Simulation summary

PBEsol on rescaled r2SCAN geometries run on Si2W (I4/mmm, #139), B_{i} center, in 1 bar B2H6 + 1 bar H2, provided no compound precipitates (remark: not checked against measurements) finished: log10 of the equilibrium concentration of dissolved B in atoms per host atom at 100 °C = -30.6, log10 of the equilibrium concentration of dissolved B in atoms per host atom at 400 °C = -14.8, log10 of the equilibrium concentration of dissolved B in atoms per host atom at 800 °C = -7.4
r²SCAN run on Al (Fm-3m), interstitial B, under 1 bar each of B2H6 and H2, if no compound forms (remark: this method missed its lab check on heats of solution) finished: log10 of the equilibrium concentration of dissolved B in atoms per host atom at 100 °C = -14.5, log10 of the equilibrium concentration of dissolved B in atoms per host atom at 400 °C = -5.7
RPBE on rescaled r2SCAN geometries run on SiTi (Pnma, #62), B_{i} center, in 1 bar B2H6 + 1 bar H2, provided no compound precipitates (remark: not checked against measurements; beyond the dilute limit, so only a formal value) finished: log10 of the equilibrium concentration of dissolved B in atoms per host atom at 800 °C = -1.1
RPBE on rescaled r2SCAN geometries run on Al3Sc (Pm-3m), interstitial B, under 1 bar each of B2H6 and H2, if no compound forms (remark: not checked against measurements) finished: log10 of the equilibrium concentration of dissolved B in atoms per host atom at 100 °C = -13.9, log10 of the equilibrium concentration of dissolved B in atoms per host atom at 400 °C = -5.5
RPBE on rescaled r2SCAN geometries run on Si2Ti (Fddd, #70), B_{i} center, in 1 bar B2H6 + 1 bar H2, provided no compound precipitates (remark: not checked against measurements; beyond the dilute limit, so only a formal value) finished: log10 of the equilibrium concentration of dissolved B in atoms per host atom at 400 °C = 0.3, log10 of the equilibrium concentration of dissolved B in atoms per host atom at 800 °C = 2.2
PBEsol on rescaled r2SCAN geometries run on NiSi (Pnma), interstitial B, under 1 bar each of B2H6 and H2, if no compound forms (remark: not checked against measurements) finished: log10 of the equilibrium concentration of dissolved B in atoms per host atom at 100 °C = -19.5, log10 of the equilibrium concentration of dissolved B in atoms per host atom at 400 °C = -8.5, log10 of the equilibrium concentration of dissolved B in atoms per host atom at 800 °C = -3.4
r2SCAN+rVV10 on rescaled r2SCAN geometries run on CTa (Fm-3m, #225), B_{i} center, in 1 bar B2H6 + 1 bar H2, provided no compound precipitates (remark: not checked against measurements) finished: log10 of the equilibrium concentration of dissolved B in atoms per host atom at 100 °C = -46.3, log10 of the equilibrium concentration of dissolved B in atoms per host atom at 400 °C = -23.2, log10 of the equilibrium concentration of dissolved B in atoms per host atom at 800 °C = -12.4
r2SCAN+rVV10 on rescaled r2SCAN geometries run on CuAl2 (I4/mcm), interstitial B, under 1 bar each of B2H6 and H2, if no compound forms (remark: not checked against measurements) finished: log10 of the equilibrium concentration of dissolved B in atoms per host atom at 100 °C = -7.3
PBEsol on rescaled RPBE geometries run on Co (Fm-3m, #225), B trapped at a vacancy, ferromagnetic, equilibrium vacancy concentration, B2H6 and H2 at 1 bar each, assuming no compound formation (remark: not checked against measurements; beyond the dilute limit, so only a formal value) finished: log10 of the equilibrium concentration of dissolved B in atoms per host atom at 100 °C = 0.5, log10 of the equilibrium concentration of dissolved B in atoms per host atom at 400 °C = 3.5, log10 of the equilibrium concentration of dissolved B in atoms per host atom at 800 °C = 5.0
r2SCAN+rVV10 on rescaled r2SCAN geometries run on RuSi (Pm-3m), interstitial B, under 1 bar each of B2H6 and H2, if no compound forms (remark: not checked against measurements) finished: log10 of the equilibrium concentration of dissolved B in atoms per host atom at 100 °C = -31.1, log10 of the equilibrium concentration of dissolved B in atoms per host atom at 400 °C = -14.9, log10 of the equilibrium concentration of dissolved B in atoms per host atom at 800 °C = -7.4
PBEsol on rescaled r2SCAN geometries run on Ru (P63/mmc), interstitial B, under 1 bar each of B2H6 and H2, if no compound forms (remark: the same calculation in r2SCAN missed its lab check on heats of solution) finished: log10 of the equilibrium concentration of dissolved B in atoms per host atom at 100 °C = -7.2